Stillinger-Weber (force field) gives orthorhombic Hg₃CdS₂Se₂ in Cmm2, No. 35 a Hill shear modulus of 24.56 GPa, a VRH-averaged elastic modulus E of 64.67 GPa, a Poisson's ratio ν_H in the Hill approximation of 0.317, a longitudinal wave speed c_L in a polycrystal of 3.532 km/s, a shear sound speed (polycrystalline) of 1.830 km/s and a Debye temperature from elastic constants of 204.6 K.
PET-OMat-S (machine-learned potential) gives rhombohedral SrC₆ in R3̄m, No. 166 a Hill shear modulus of 125.3 GPa, a VRH-averaged elastic modulus E of 299.2 GPa, a C11 of 604.1 GPa, a C12 of 122.1 GPa, a C13 of 24.74 GPa and a C33 of 184.3 GPa.
SevenNet-l3i5 (machine-learned potential) predicts that orthorhombic MgZn₃Te₃Se in Amm2, No. 38 has a Hill shear modulus of 18.07 GPa, a VRH-averaged elastic modulus E of 47.46 GPa, a maximum zone-centre phonon frequency ω_max of the modelled cell of 269.6 1/cm, a Poisson's ratio ν_H in the Hill approximation of 0.313, a longitudinal wave speed c_L in a polycrystal of 3.710 km/s and a shear sound speed (polycrystalline) of 1.934 km/s.
GGA-PBEsol gives GeSi2 in I-4m2 a Hill shear modulus of 58.93 GPa, a VRH-averaged elastic modulus E of 143.8 GPa, a C11 of 171.9 GPa, a C12 of 28.87 GPa and a C13 of 55.91 GPa.
SevenNet-l3i5 (machine-learned potential) predicts that tetragonal HfNi₂Si₃ in P4̄m2, No. 115 has a Hill shear modulus of 34.17 GPa, a VRH-averaged elastic modulus E of 95.59 GPa, a C11 of 211.9 GPa, a C12 of 143.4 GPa, a C13 of 130.8 GPa and a C33 of 188.0 GPa.
SevenNet-l3i5 (machine-learned potential) gives monoclinic ZnPb₂SnTe₄ in P2/m, No. 10 a Hill shear modulus of 13.56 GPa, a VRH-averaged elastic modulus E of 36.48 GPa, a Poisson's ratio ν_H in the Hill approximation of 0.345, a longitudinal wave speed c_L in a polycrystal of 2.815 km/s, a shear sound speed (polycrystalline) of 1.369 km/s and a Debye temperature from elastic constants of 144.5 K.
PET-OMat-S (machine-learned potential) gives rhombohedral ordered GeS₀.₂₅Se₀.₇₅ in R3̄m, No. 166 a Hill shear modulus of 33.50 GPa, a VRH-averaged elastic modulus E of 82.84 GPa, a C11 of 96.40 GPa, a C12 of 25.16 GPa, a C13 of 37.81 GPa and a C33 of 77.48 GPa.
MACE-MPA-0 (machine-learned potential) predicts that Ta6C3N in R3 has a Hill shear modulus of 132.1 GPa, a VRH-averaged elastic modulus E of 346.1 GPa, a C11 of 495.2 GPa, a C12 of 217.9 GPa, a C13 of 213.2 GPa and a C33 of 458.7 GPa.